Computed values

| Crystal | Space group | Method | Cell parameter a [angstrom] | c-axis lattice parameter [angstrom] | Density ρ [g/cc] | Mean nearest-neighbour distance [angstrom] |
|---|---|---|---|---|---|---|
| Ni3InSn2 | #191 | DFT-r2SCAN | 5.277 | 4.230 | 8.600 | 2.612 |